Simulation summary

With scalar-relativistic r2SCAN, we obtain for the isolated neutral W–W diatomic system (lowest-energy electronic solution found, head-on encounter, energy as ECM) (remark: not checked against measurements; lacks spin-orbit coupling, which matters here) a distance of closest approach at 1 eV of 1.696 Å, a distance of closest approach at 3 eV of 1.650 Å, a distance of closest approach at 10 eV of 1.544 Å, a distance of closest approach at 30 eV of 1.394 Å and a distance of closest approach at 100 eV of 1.184 Å.
Calculations on gaseous MgMe2 (name: dimethylmagnesium) with CCSD(T)//ωB97X-D3(BJ) (remark: not checked against measurements) yield a vertical ionization potential of 8.80 eV and an ionization energy (adiabatic) of 8.34 eV.
Calculations on gaseous WOCl4(OMe2) (name: tetrachloro(dimethyl ether)oxotungsten) with ωB97M-V without VV10//ωB97X-D3(BJ) (remark: not checked against measurements) yield a mean static electronic polarizability ⟨α⟩ of 20.2 Å³.
Calculations on wurtzite GaN with Sc on 50% of the cation sites, with the dopants filling adjacent basal planes in turn (stress-free, Ga24Sc24N48 cell, uniform polarization reversal through the layered hexagonal structure) with HSE06 on r2SCAN+rVV10 geometries yield a theoretical bandgap energy (at the transition state) of 2.81 eV.
Calculations on C substituting for Si at the coincidence interface of C54 TiSi2(001) with Si-terminated 3C-SiC(111) (one solute atom per 0.59 nm², matched at 3:7 surface cells, rotated by 10.7°, SiC strained by 1.6% and 1%, with a the shortest axis and c the longest) with DFT (PBEsol) (remark: the same calculation in r2SCAN missed its lab check; an idealized interface, with no sites tried inside the SiC) yield an effect of solute on work of separation, per solute atom, Rice-Wang (positive = cohesion-enhancing, negative = embrittling), TiSi2-side fracture surface carrying the solute of -0.54 eV.
Calculations on Fe at a substitutional site in diamond (C) (spin state with total moment 1 μB for defect charge +1 and 0 μB for defect charge 0) with HSE06 hybrid DFT (remark: such energies were too low in their lab check) yield an Eem^vert (e⁻ capture, initial q = +1) of 4.85 eV, a vertical photoionization energy for electron emission from charge state 0 of 4.98 eV, an Eem^vert (h⁺ capture, initial q = 0) of 0.32 eV and a vertical valence-band-to-defect transition energy, initial charge +1 of 0.45 eV.
Calculations on the reaction Ru(CH2CHCHCH2)(PhEt)* → Ru(CH2CHCHCH2)* + PhEt* on Ru(0001) (PhEt: ethylbenzene) with RPBE//rev-vdW-DF2 (remark: this method puts whole depositions too far uphill) yield a ΔE_rxn (species adsorbed separately) of -1.09 eV.
With LAK + Boltzmann transport with a constant mean free path, we obtain for Y2CH2 (P-3m1) (r2SCAN lattice parameters and atomic positions) (remark: not checked against measurements; its Fermi surface is small, so slight doping could change this greatly) an orbital MR (B ⊥ I, Bλ = 100 T nm, three-axis average) of 2.2 %, an orbital MR (B ⊥ I, Bλ = 1000 T nm, three-axis average) of 160 %, a relative resistivity change from orbital motion in a longitudinal magnetic field, averaged over three axes at Bℓ = 100 T nm of 0.39 % and a relative resistivity change from orbital motion in a longitudinal magnetic field, averaged over three axes at Bℓ = 1000 T nm of 8.5 %.